Formula; Space group; Case; Theory; Remark; Result
Zr-Ti-Rh compound Zr2TiRh3; Immm; neutral Rh self-interstitial, 36-atom simulation cell; optB88-vdW; -; near-Fermi-level density of states (DOS, window half-width ≈ 0.4 eV) 0.629 states/eV per atom
rhombohedral BiBaO3; -; Sn substitutional on Bi (site 1 of 2), 1-in-6 replacement; DFT (PBEsol); -; near-Fermi-level density of states (DOS, window half-width ≈ 0.4 eV) 0.118 states/eV per atom
hafnium titanium molybdenum nitride (HfTiMo2N2); Imma; -; hybrid DFT (HSE06); -; "near-Fermi-level density of states (DOS, window half-width ≈ 0.4 eV) 0.361 states/eV per atom; HfMoN–TiMoN mixing energy (P4/nmm endmembers as reference) 25.52 meV per atom"
W-Mo-Rh compound WMo4Rh5; P4/mmm; Hf substitutional on Mo (site 2 of 2), with 25% hafnium; WC; -; near-Fermi-level density of states (DOS, window half-width ≈ 0.4 eV) 0.708 states/eV per atom
magnesium platinum boride (Mg2Pt6B); Fm-3m; Cd substitutional on Mg, 1-in-8 replacement; DFT (r2SCAN); -; near-Fermi-level density of states (DOS, window half-width ≈ 0.4 eV) 0.470 states/eV per atom
Ba2MgZn3Si4; P-4m2; Pb substituting for Si (site 1 of 3), 25% Pb; HISS+SOC; -; near-Fermi-level density of states (DOS, window half-width ≈ 0.4 eV) 0.126 states/eV per atom
Au3CuIn2Sn6; P-3m1; -; DFT (PBEsol); -; near-Fermi-level density of states (DOS, window half-width ≈ 0.4 eV) 0.410 states/eV per atom
YFe4Ni8; C2/m; -; N12; -; "near-Fermi-level density of states (DOS, window half-width ≈ 0.4 eV) 1.137 states/eV per atom; spin polarisation near the Fermi level -51.16 %; highest spin magnetic moment among all atomic sites 2.382 Bohr magnetons"
Ti8N4O; P-4m2; -; DFT (r2SCAN); -; near-Fermi-level density of states (DOS, window half-width ≈ 0.4 eV) 0.585 states/eV per atom
Sr-Ag-In compound SrAgIn2; Cmcm; neutral In-on-Sr antisite defect, 32-atom simulation cell; DFT (r2SCAN); -; near-Fermi-level density of states (DOS, window half-width ≈ 0.4 eV) 0.370 states/eV per atom
Ca-Co-Ga compound CaCoGa4; Cmcm; Ge substitutional on Ga (4-fold site), with 12.5% germanium; TASK; -; near-Fermi-level density of states (DOS, window half-width ≈ 0.4 eV) 0.391 states/eV per atom
Mo3Ti3Ge2Si; P31m; neutral Ti-on-Ge antisite defect, 27-atom simulation cell; OFR2; -; near-Fermi-level density of states (DOS, window half-width ≈ 0.4 eV) 0.764 states/eV per atom
A15 AuV3; Pm-3n; -; rMS-RPBEl; -; near-Fermi-level density of states (DOS, window half-width ≈ 0.4 eV) 1.354 states/eV per atom
lanthanum cobalt platinum silicide (La2Co7PtSi2); C2/m; -; DFT (PBEsol); -; "near-Fermi-level density of states (DOS, window half-width ≈ 0.4 eV) 1.180 states/eV per atom; spin polarisation near the Fermi level -43.12 %; highest spin magnetic moment among all atomic sites 0.850 Bohr magnetons; LaPt4Si–LaCo4Si mixing energy (Cmmm endmembers as reference) -44.16 meV per atom"
BiSb7P6Se2; Cm; -; DFT (PBEsol); -; "near-Fermi-level density of states (DOS, window half-width ≈ 0.4 eV) 0.357 states/eV per atom; Bi4P3Se–Sb4P3Se mixing energy (Pm endmembers as reference) 1.172 meV per atom"
Ca-Pd-In compound CaPdIn; P31m; -; DFT (r2SCAN); -; near-Fermi-level density of states (DOS, window half-width ≈ 0.4 eV) 0.470 states/eV per atom
tantalum germanide (TaGe2); P6_222; Ni substitutional on Ge (site 2 of 2), with 5.56% nickel; DFT (r2SCAN); -; near-Fermi-level density of states (DOS, window half-width ≈ 0.4 eV) 0.320 states/eV per atom
barium zinc bismuth antimonide (BaZnBiSb); C2/m; neutral Sb-on-Bi antisite defect, 32-atom simulation cell; DFT (PBEsol); -; near-Fermi-level density of states (DOS, window half-width ≈ 0.4 eV) 0.246 states/eV per atom
Fe-Co-Ni-Cu compound FeCo11Ni3Cu3; P3; distant dopant pair; DFT (PBEsol); -; "near-Fermi-level density of states (DOS, window half-width ≈ 0.4 eV) 0.975 states/eV per atom; spin polarisation near the Fermi level -49.92 %; net magnetic moment of the simulation cell (spin only) 43.62 Bohr magnetons; highest spin magnetic moment among all atomic sites 2.425 Bohr magnetons; defect–defect interaction energy (negative if attractive) 0.061 eV"
Nb-Co-Rh compound Nb6Co5Rh; C2/m; -; DFT (r2SCAN); -; near-Fermi-level density of states (DOS, window half-width ≈ 0.4 eV) 1.022 states/eV per atom
La-Pt-Au-Al compound La2Pt3AuAl4; P-4m2; neutral Au vacancy, 40-atom simulation cell; DFT (r2SCAN); -; near-Fermi-level density of states (DOS, window half-width ≈ 0.4 eV) 0.641 states/eV per atom
Ta-Ni compound TaNi5; P2/m; -; SOGGA; -; near-Fermi-level density of states (DOS, window half-width ≈ 0.4 eV) 0.889 states/eV per atom
Y-Pd-Zn compound YPd2Zn5; C2/m; -; DFT (r2SCAN); -; near-Fermi-level density of states (DOS, window half-width ≈ 0.4 eV) 0.392 states/eV per atom
Mg-Ir-Zn compound Mg4IrZn; I4/mcm; Pt substitutional on Ir, 1-in-8 replacement; DFT-LDA; -; near-Fermi-level density of states (DOS, window half-width ≈ 0.4 eV) 0.408 states/eV per atom
La-Rh-Co compound La6RhCo; R-3; Ni substitutional on Rh, 1-in-4 replacement; BLYP; -; near-Fermi-level density of states (DOS, window half-width ≈ 0.4 eV) 1.286 states/eV per atom
hafnium niobium oxide (HfNbO4); P-42_1m; -; DFT (r2SCAN); doubtful: a missing or small moment may come from starting with too little spin, or none; near-Fermi-level density of states (DOS, window half-width ≈ 0.4 eV) 0.569 states/eV per atom
V2CrMn; P4/mmm; Mo substituting for Mn, 1 in 8; DFT (r2SCAN); -; near-Fermi-level density of states (DOS, window half-width ≈ 0.4 eV) 0.650 states/eV per atom
Sc4PS4; I4/m; neutral P vacancy, 36-atom simulation cell; DFT (PBEsol); -; near-Fermi-level density of states (DOS, window half-width ≈ 0.4 eV) 0.399 states/eV per atom
Mn-Fe-Pt-Ni compound Mn2Fe3Pt2Ni3; P4mm; Au substitutional on Ni (site 2 of 3), with 8.33% gold; DFT (r2SCAN); not the ground state; "near-Fermi-level density of states (DOS, window half-width ≈ 0.4 eV) 0.673 states/eV per atom; spin polarisation near the Fermi level -54.42 %; net magnetic moment of the simulation cell (spin only) 79.71 Bohr magnetons; highest spin magnetic moment among all atomic sites 4.065 Bohr magnetons"
TiMoSe3Te; P3m1; -; DFT-LDA; -; near-Fermi-level density of states (DOS, window half-width ≈ 0.4 eV) 0.397 states/eV per atom
W-Ru-Co compound W2Ru3Co3; P-6m2; -; HISS; -; near-Fermi-level density of states (DOS, window half-width ≈ 0.4 eV) 0.394 states/eV per atom
TiIrSi; Pnma; Au substituting for Ir, 1 in 8; DFT (PBEsol); -; near-Fermi-level density of states (DOS, window half-width ≈ 0.4 eV) 0.634 states/eV per atom